DFT results

Within HSE06, Ge3Si (space group P3m1) is found to have a calculated band gap of 0.54 eV.
the InBNP(11-20) surface (space group R3m) (10.2 Å thin film) was studied in HSE06, where its calculated band gap equals 0.96 eV.
Within r2SCAN, Pb3Ag (space group Fm-3m) is found to have a calculated band gap of 0.00 eV.
The (100) surface of RuPd2NiGe2 (space group P4/nmm) (7.3 Å film) was studied in PBE, where its calculated band gap equals 0.00 eV.
Within PBEsol+D3(BJ), the Mg6S3Te2Se(10-10) surface (space group P31m) (19.2 Å thin film) is found to have a calculated band gap of 2.25 eV.
A (010) film of KO3Cl (thickness ≈ 8 Å, Se substituted for the outermost O) was studied in HSE06@PBE, where its calculated band gap equals 3.53 eV.
In the lab, BaTiO3 (P4mm) shows a band gap of 3.3 eV (tetragonal). Within PBE, tetragonal BaTiO3 (space group P4mm) is found to have a calculated band gap of 1.82 eV.
Measurements on bulk InS (orthorhombic, Pnnm) find a band gap of 2.07 eV (4.2 K). Within LDA, a sheet of InS (space group P6_3/mmc) (3-layer stack) is found to have a calculated band gap of 1.04 eV.
As measured, bulk BN (zincblende, F-43m) has a band gap of 6.4 eV (300 K). the BN(110) surface (space group F-43m) (9.0 Å thin film) was studied in HSE03, where its calculated band gap equals 3.45 eV.
In experiments on bulk GeBiSbTe4 (trigonal, R-3m), the band gap is 0.2 eV. Within LDA, a sheet of GeBiSbTe4 (space group P2/m) (2-layer stack) is found to have a calculated band gap of 0.48 eV.
Within PBEsol, the (100) surface of MgCu2SnSe4 (space group C2/m) (12.6 Å film) is found to have a calculated band gap of 0.00 eV.
In experiments on bulk InN (P63mc), the band gap is 0.7 eV (300 K, direct). the wurtzite InN(10-10) surface (15.3 Å thin film) was studied in HSEsol, where its calculated band gap equals 0.81 eV.